Computed values

Crystal & Symmetry & System & Method & Result \\
\hline
Hf$_{2}$NiRh & P4/mmm & - & r2SCAN & volume 16.4 Å³ per atom \\
V$_{6}$MoFe & P4/mmm & +2.4% biaxial strain in the (001) plane & r²SCAN+rVV10 & density of states within about 0.2 eV of the Fermi level 1.030 states/eV per atom \\